Calculated properties

With r2SCAN+rVV10, we obtain for orthorhombic InOCl [Pmmn, #59] a per-axis rms displacement of In atoms from equilibrium at 298 K of 0.088 Å, a per-axis rms displacement of O atoms from equilibrium at 298 K of 0.093 Å and a per-axis rms displacement of Cl atoms from equilibrium at 298 K of 0.139 Å.

With PBEsol + spin-orbit coupling, we obtain for tetragonal LaMg2AuSn [I4mm, #107] an electron–phonon coupling constant λ of 0.32, a percentage of the electron-phonon coupling constant λ from the three lowest branches of 47 %, a superconducting transition temperature of 0.00 K, a T_c^aniso of 0.00 K, a phonon-enhanced Sommerfeld coefficient of 6.6 mJ/(K² mol of formula units) and a N(E_F) for both spins of 0.43 per eV per atom.

Calculations on orthorhombic Ag2CdGeS4 [Pna21, #33] with r2SCAN + spin-orbit coupling (remark: The undoped crystal's own electrons and holes change the coefficient by 10 μV/K or more up to 10¹⁸ per cm³ at 900 K, and the second set's often at heavier doping and lower temperature too. Those values hang on the gap, and on giving electrons and holes the same relaxation time. r2SCAN usually makes a gap too narrow. HSE06 gives these bands a gap of 2.00 eV) yield an intrinsic electrical conductivity in the a direction divided by the relaxation time at 900 K of 0.0027 ×10¹⁸ per Ω m s, an undoped electrical conductivity over relaxation time along the b axis at 900 K of 0.0027 ×10¹⁸ per Ω m s and a c-axis electrical conductivity per relaxation time σ/τ of the undoped material at 900 K of 0.0028 ×10¹⁸ per Ω m s.

Calculations on delafossite CuCrO2 with r2SCAN+U yield a r.m.s. amplitude of thermal vibration of Cu along the c-axis at T = 298 K of 0.060 Å, a Cu RMS displacement ⊥ c at 298 K of 0.115 Å, a r.m.s. amplitude of thermal vibration of Cr along the c-axis at T = 298 K of 0.063 Å, a Cr RMS displacement ⊥ c at 298 K of 0.057 Å, a r.m.s. amplitude of thermal vibration of O along the c-axis at T = 298 K of 0.064 Å and an O RMS displacement ⊥ c at 298 K of 0.071 Å.

Calculations on holes in triclinic Li4MoO5 [P-1, #2] with HSE06 + spin-orbit coupling yield a peak relaxation-time-normalized power factor at 300 K of 19 ×10¹⁰ W/(m K² s), a peak relaxation-time-normalized power factor at 600 K of 24 ×10¹⁰ W/(m K² s) and a peak relaxation-time-normalized power factor at 900 K of 24 ×10¹⁰ W/(m K² s).

With r²SCAN, we obtain for In2S3 [R-3c] an electron-phonon contribution to the band gap temperature coefficient at 300 K (fixed lattice) of -0.34 meV/K, an explicit (electron-phonon) part of the zero-point shift of E_g of -96 meV and a phonon-induced band gap shift at 300 K (fixed lattice, including zero-point motion) of -161 meV.

Calculations on electrons in Sn(SCN)F [Pnma] with r2SCAN + spin-orbit coupling yield a peak relaxation-time-normalized power factor at 300 K of 20 ×10¹⁰ W/(m K² s), a peak relaxation-time-normalized power factor at 600 K of 35 ×10¹⁰ W/(m K² s) and a peak relaxation-time-normalized power factor at 900 K of 49 ×10¹⁰ W/(m K² s).

With r2SCAN+rVV10, we obtain for chalcopyrite MgGeSb2 (at a temperature of 300 K) a lattice thermal conductivity along the a axis within a single 100 nm grain of 3.6 W m⁻¹ K⁻¹, a κ_L along b in a single 100 nm grain of 3.6 W m⁻¹ K⁻¹ and a lattice contribution to the thermal conductivity along c within one grain of size 100 nm of 3.4 W m⁻¹ K⁻¹.